bare Ir(111), surface Ir atom (bonded to 9 Ir, and to C of the adsorbate; level with the adsorbate-free surface's top heavy atom) beside intact adsorbed (1,3-cyclohexadiene)(methylcyclopentadienyl)iridium, coverage 0.98 per nm² / RPBE ΔSCF on r2SCAN+rVV10 geometries (remark: its lab check passed, but had no case like this; partly dissociated, with a bond stretched by over 18%) / binding energy of the Ir 4f7/2 photoemission line (zero at the Fermi level, calibrated using one measured line): 60.52 eV / Ir 4f7/2 core-level shift with respect to the substrate line: -0.29 eV